Simulation summary

With r2SCAN, we obtain for a neutral O vacancy (VO) in delafossite AgScO2 (μ_O at the O-rich limit) a formation energy of 4.76 eV. Calculations on a neutral N vacancy (VN) in hexagonal magnesium boron nitride (μ_N at the N-rich limit) with r2SCAN yield a formation energy of 3.86 eV. Calculations on a neutral Cu vacancy (VCu) in ordered CuTe0.75Se0.25 (Pmm2, #25) (μ_Cu at the Cu-rich limit) with r2SCAN yield a formation energy of 0.86 eV. Calculations on a neutral S vacancy (VS) in GeSb2S4 (R-3m, #166) (μ_S at the S-rich limit) with HSE06+D3 yield a formation energy of 1.30 eV. With r2SCAN+rVV10, we obtain for a neutral Hf vacancy (VHf) in 1T-hafnium diselenide (P-3m1, #164) (μ_Hf at the Hf-rich limit) a formation energy of 7.02 eV. With r2SCAN, we obtain for a neutral Cd vacancy (VCd) in CaAu2Cd5 (Immm, #71) (μ_Cd at the Cd-rich limit) a formation energy of 0.50 eV. Calculations on a neutral Cd vacancy (VCd) in cadmium metastannate (CdSnO3) (Pnma, #62) (μ_Cd at the Cd-rich limit) with r2SCAN yield a formation energy of 6.13 eV. With HSE06, we obtain for a neutral S vacancy (VS) in wurtzite-stannite Cu2CdSiS4 (μ_S at the S-rich limit) a formation energy of 2.76 eV. Calculations on a neutral Ag vacancy in AgHg2InTe4 (I-42m) (Ag-rich) with r2SCAN+rVV10 yield a formation energy of 0.37 eV. With r2SCAN, we obtain for a neutral O vacancy (VO) in Ba2Ir3O9 (I23, #197) (μ_O at the O-rich limit) a formation energy of 2.95 eV. With r2SCAN+rVV10, we obtain for a neutral Mg vacancy (VMg) in ordered Mg0.5Hg0.5Se (I-42d, #122) (μ_Mg at the Mg-rich limit) a formation energy of 4.50 eV. Calculations on a neutral Mg vacancy (VMg) in AgMg2InTe4 (I-42m, #121) (μ_Mg at the Mg-rich limit) with r2SCAN yield a formation energy of 3.88 eV. With r2SCAN, we obtain for a neutral Se vacancy (VSe) in PdRh2Se4 (C2/m, #12) (μ_Se at the Se-rich limit) a formation energy of 1.55 eV. Calculations on a neutral Ni vacancy (Vac_Ni) in Ni2VAl (Fm-3m, #225) (μ_Ni at the Ni-rich limit) with PBEsol yield a formation energy of 1.42 eV. With r2SCAN, we obtain for a neutral Li vacancy (VLi) in Li7O2Br2Cl (I4/mmm, #139) (μ_Li at the Li-rich limit) a formation energy of 3.91 eV. With r2SCAN, we obtain for a neutral Mg vacancy (VMg) in Mg2In2Te5 (C2, #5) (μ_Mg at the Mg-rich limit) a formation energy of 3.49 eV.